Compound; System; Method; Remark; Energy of substitutional H relative to the lowest-energy H configuration there [eV]; Relative energy of interstitial H, referenced to the most stable H state there [eV]
H diffusion along the coincidence interface of Ru(0001) with N-terminated WC-type TaN(0001); commensurate 16:13 interface supercell, rotated 13.9°, TaN strained 2.2%/2.2%; GGA-PBEsol; "the same calculation in r2SCAN missed its lab check; an idealized interface"; 0.27; 0.00
lattice diffusion of H in Rh; -; rev-vdW-DF2; the same calculation in r2SCAN missed its lab check; 1.44; 0.00